Simulation summary

With r2SCAN, we obtain for Ru2CoNi2Al5 in No. 123 an atomic volume of 12 A^3/atom. With PBEsol, we obtain for arsenic(V) sulfide in No. 43 an a of 10.55 Å, a lattice parameter b of 22.46 Å and a unit-cell parameter c of 6.433 Å. Calculations on a (010) film of YPt2In (about 9 Å thick (on the ordered crystal's own axes), with Cd for the outermost In) with HSE06 yield a calculated energy gap of 0.0 eV. Calculations on C substituting for B in MoB3 in R-3m (1 in 24) with r2SCAN yield an average DOS within approximately ±0.4 eV of the Fermi level of 0.155 states/eV per atom. Calculations on BaPtSi3 in No. 107 with r2SCAN yield an a of 4.422 Å and a unit-cell parameter c of 10.09 Å. In experiments on BaPtSi3 (I4mm), a = 4.409, c = 10.013 Å (BaNiSn3 type). With PET-OMat-S (machine-learned potential), we obtain for niobium-site lutetium in fergusonite lanthanum niobate in No. 15 (1/4 substitution) (remark: doubtful) a substitution energy E_sub of 2.8 eV. Calculations on the (11-20) face of RbIrTe2 in No. 166 (film thickness 8.2 Å) with LDA yield an ionization potential of 3.5 eV. Calculations on the (010) face of CdZn2Te3 in No. 44 (film thickness 6.6 Å) with vdW-DF2 yield an ionization potential of 5.5 eV. Calculations on LiCuAl2Se4 in No. 121 with WC yield a calculated maximum gap around the Fermi energy of 1.264 eV and a calculated ε(lowest unoccupied) − ε(highest occupied) of 1.264 eV. Calculations on bromine-site sulfur (5-fold site) in K2NiBr5 in No. 107 (1/20 substitution) with PBEsol yield a total spin moment m_s of the cell of 3 Bohr magnetons and a maximum site-projected spin moment of 0.625 Bohr magnetons. Calculations on Se substituting for P in BaIrP in P213 (1 in 8) with HSE06 yield a substitution energy E_sub of 0.2 eV. Calculations on gallium-site vanadium in zinc blende gallium(III) nitride in No. 216 (1/16 substitution) with PET-OMat-S+D3(BJ) (machine-learned potential) yield a substitution energy E_sub of 0.6 eV. Calculations on P substituting for O (next to 1 Te) in γ-TeO2 in P212121 (12.5% P) with PBEsol (remark: doubtful: it relaxed to a cell whose proportions differ from the given one's by over 8%) yield a total spin moment m_s of the cell of 1 Bohr magnetons and a maximum site-projected spin moment of 0.481 Bohr magnetons. Calculations on a neutral Br vacancy (site 2 of 4) in a sheet of Nb3Br8 (33-atom cell) with PBEsol yield an E_vac − E_F of 4.3 eV. Calculations on WV2O5N in No. 35 (two dopants in close proximity) with HSE06 (remark: doubtful: it includes the strain energy of another functional's geometry) yield a pair interaction energy E_int (negative values indicate attraction) of 0.079 eV. With HLE16, we obtain for Cd2SnSe2S2 in P1 a directionally averaged hole effective mass (harmonic mean) of 0.711 m₀. Calculations on Ru5Sn7 in No. 107 with TASK yield an average DOS within approximately ±0.4 eV of the Fermi level of 0.622 states/eV per atom. Calculations on the (10-10) surface of CoO in P63mc (9.3 Å film) with r2SCAN (remark: not the ground state; doubtful: it includes the strain energy of another functional's geometry) yield a specific surface energy of -0.4 J/m2. With HSE06, we obtain for TiTaNi2Si4 in Pmm2 a formation energy from the elements of -0.4 eV/atom. Calculations on the (100) face of NbW2Mo4 in No. 69 (film thickness 4.7 Å) with PBEsol yield a specific surface energy of 3.6 J/m2. Calculations on a neutral Ga-on-As antisite (site 1 of 2) in Ga5As3Sb2 in I-4m2 (30-atom cell, from the pure elements) with PBEsol yield an E_form of 1.7 eV. Calculations on a neutral tin monovacancy (site 3 of 3) in Sn5HgSe6 in No. 12 (36-atom supercell, elemental reference states) with r2SCAN yield an E_form of 0.3 eV. With PBEsol, we obtain for strontium-site cerium in tetragonal STO in No. 140 (1/8 substitution) (remark: doubtful) a total spin moment m_s of the cell of 0.493 Bohr magnetons and a maximum site-projected spin moment of 0.756 Bohr magnetons. Calculations on a sheet of TiSnS3Se in No. 6 (2-layer) with mTASK (remark: doubtful) yield an electron affinity (EA) of 5.3 eV.